Computed values

Task: estimate the DFT (r2SCAN) result for an O atom (bonded to 3 In and 1 Zn; 3.48 Å from the defect) at interstitial H (charge +1; as a hydroxyl; nearest metals Ga at 2.3 Å, Zn at 2.5 Å, Zn at 2.5 Å, In at 2.6 Å and Zn at 2.7 Å) in amorphous InGaZnO₄ (a-InGaZnO₄) (remark: such values missed their lab check; a learned potential made the glass).
Answer: C_Q (e²qQ/h) of ¹⁷O 1.20 MHz and η_Q 0.70